DFT results

| formula | space group | system | functional | volume per atom [Å³ per atom] |
|---|---|---|---|---|
| Ti3VO8 | Immm | -1% uniaxial strain along [010] | DFT-PBE | 10.4 |
| rhombohedral CdSnTe2 | No. 160 | - | optB88-vdW | 38.2 |